r2SCAN run on the Σ31 (7-32)[11-2] symmetric tilt grain boundary in diamond-cubic Si (remark: from thin grains and few k-points, so it can be tenths of an eV off; may depend on the cell's size) finished: energy of the highest occupied state relative to the bulk valence-band top = -0.14 eV, lowest unoccupied state energy referenced to the bulk conduction-band minimum = 0.15 eV
PBEsol run on (001) twin interface in monoclinic HfO2 (remark: from thin grains and few k-points, so it can be tenths of an eV off; may depend on the cell's size) finished: energy of the highest occupied state relative to the bulk valence-band top = -0.07 eV, lowest unoccupied state energy referenced to the bulk conduction-band minimum = 0.18 eV